Computed values

r2SCAN run on Y₆AgIn₅ (space group Cmmm), +1.6% uniaxial strain along [001] finished: atomic volume = 26.2 Å3/atom
SevenNet-0 (machine-learned potential) run on Ta₂W₅ (space group C2/m) finished: Voigt–Reuss–Hill shear modulus = 51.78 GPa, Hill Young's modulus EH = 146.7 GPa, Poisson's ratio (Hill) = 0.417, longitudinal sound speed in the polycrystalline material = 4.468 km s⁻¹, polycrystalline shear wave velocity = 1.687 km s⁻¹, Debye temperature from elastic constants = 222.9 K